First-principles data

Zn2SeS (P-4m2) / HSE06 / calculated band gap 2.8 eV
Li2MgSiO4 (I-42m), start: r²SCAN / GW (G0W0@r2SCAN) / calculated band gap 8.3 eV
Kurrol's salt (NaPO3) (P21/c) / DD-r2SCANH / calculated band gap 10.0 eV
Cs₂AgCuO₂ (Amm2) / r²SCAN / calculated band gap 1.3 eV
PdSeCl (C2/m) / HSE06 / calculated band gap 1.4 eV
Rb₂NaNiCl₆ (Fm3̄m) / r2SCAN+rVV10 / calculated band gap 0.0 eV
Fe5Ge2Te2 (P-3m1) / r²SCAN / calculated band gap 0.0 eV
CrH₃ (chromium trihydride) (Pm3̄n) / PBE / calculated band gap 0.0 eV
Hf₂ZrN₄ (Cmcm) / HSE06 / calculated band gap 0.7 eV
ordered Sr₀.₅Ca₀.₅CO₃ (R3̄) / HSE06 / calculated band gap 7.0 eV
HgF₂ (mercuric fluoride) (P6₃/mmc) / HSE06 / calculated band gap 2.3 eV
TlBS₃ (P2₁/c) / HSE06 / calculated band gap 2.6 eV
CaCo₄O₅ (I4̄) / r2SCAN+U / calculated band gap 1.7 eV
rock-salt SrS (Fm-3m) / HSE06 with spin-orbit coupling / calculated band gap 3.4 eV; vs measured: band gap 4.1 eV (298 K)
BiInTe3 (P3m1) / DD-RSH-CAM with spin-orbit coupling / calculated band gap 0.8 eV
CsYZnTe3 (R3m) / an optimally tuned hybrid with spin-orbit coupling / calculated band gap 2.0 eV